Simulation summary

- wurtzite GaN, H_N defect, 1×10²⁰ cm⁻³ neutral defects, hydrogen relaxed off-site into a vacancy–interstitial-like configuration, averaged over crystal directions: HSE06 (partly with r2SCAN force constants) + T-matrix and Boltzmann transport (remark: the same calculation in r2SCAN missed its lab check; from a small supercell, whose images affect the defect strongly) phonon thermal conductivity at room temperature with mean free paths limited to 20 nm by boundary scattering 16.1 W/(m K), phonon thermal conductivity at room temperature with mean free paths limited to 100 nm by boundary scattering 31.9 W/(m K), phonon thermal conductivity at room temperature with mean free paths limited to 1000 nm by boundary scattering 49.9 W/(m K)
- cleavage of iodine from surface-bound SiBr2I2, with SiBr2I and I both staying adsorbed, on tetragonal MoSi2(112) terminated by silicon: harmonic transition-state theory on r2SCAN+rVV10//rev-vdW-DF2 (remark: the same calculation in rev-vdW-DF2 missed its lab check on barriers) log10 of the reverse rate coefficient in s⁻¹ per surface site at 300 °C, for unit coverages of the reacting species 1.4, log10 of the probability of reaction per surface impingement from the gas at 300 °C 0.0
- breaking of the Si–N bond by aqueous HF plus H3O⁺ in a Si(OSiH3)(NH2)2-NHSiH3 cluster representing silicon oxynitride, with 3 extra water molecules treated explicitly, 1 mol L⁻¹ preassembled etchant, via an associative pathway: PBE0-D3(BJ)/SMD//B3LYP-D4 (remark: this method missed its lab check; in ωB97M-V/SMD it lies below a neighboring minimum, so is no barrier from that side) free energy at 25 °C of the second activated complex (2 hydrogen transfers) relative to the sum of the individual reactant free energies -56.6 kJ/mol, Gibbs free energy of the fourth transition state (H transfer) relative to the separated reactants at 25 °C -74.5 kJ/mol
- Na-Ag-In compound Na3AgIn2 (Fd-3m, cubic), r2SCAN-optimized geometry: HSE06 + Boltzmann transport with a constant relaxation time (remark: the same calculation in r2SCAN missed its lab check on Hall coefficients for a constant mean free path; may not be converged) ordinary Hall coefficient for ωcτ ≪ 1 at 295 K (RH < 0 for electrons) 19.9 ×10⁻¹⁰ m³/C